HSE06 run on wurtzite GaN in #186, gold on the gallium site, charge -1, spin 1/2, about C3v symmetry, nucleus: Ga with 4 N at 1.95 to 1.96 Å, 5.19 Å from the atom with the most spin finished: e²qQ/h for ⁶⁹Ga = 4.67 MHz, asymmetry parameter of the electric-field-gradient (EFG) tensor = 0.00, Voronoi spin population of the atom = 0.001 electrons, l = 1 component of the spin population in the atom's PAW sphere = -0.001 electrons